Computed values

With PBEsol, we obtain for BaPtSn₂Si in I4mm a formation energy of -0.71 eV/atom. With HSE03+SOC, we obtain for TiTaCr₄ in F4̄3m (+2% biaxial strain in the (110) plane, other dimensions held) a calculated band gap of 0.00 eV. With DD-RSH-CAM, we obtain for Cs₂ScGaTe₄ in C2 a calculated smallest direct gap of 3.412 eV. Calculations on Lu2NBi in P4/nmm (on the lattice of La2NBi) with MACE-MPA-0 (machine-learned potential) yield a lowest optical phonon at the zone centre (negative if imaginary) of 31.28 cm⁻¹.